Simulation summary

gaseous YCl3(thf), name: trichloro(tetrahydrofuran)yttrium / ωB97M-V//ωB97X-D3(BJ) / Cl 3p share of the orbital emptied by vertical ionization 99 % / root-mean-square radius of the orbital emptied by vertical ionization 2.6 Å